Computed values

DFT-r2SCAN gives LaTaN3 (space group Cm, no. 8) a vibrational free energy (50 K) of 67 meV/atom, a vibrational free energy (100 K) of 65 meV/atom, a vibrational free energy (200 K) of 55 meV/atom, a vibrational free energy (298 K) of 37 meV/atom, a vibrational free energy (600 K) of -53 meV/atom and a vibrational free energy (1000 K) of -228 meV/atom. r2SCAN+rVV10 predicts that NbSbF10 (space group P-1) has a vibrational free energy (50 K) of 57 meV/atom, a vibrational free energy (100 K) of 54 meV/atom, a vibrational free energy (200 K) of 40 meV/atom, a vibrational free energy (298 K) of 17 meV/atom, a vibrational free energy (600 K) of -90 meV/atom and a vibrational free energy (1000 K) of -289 meV/atom.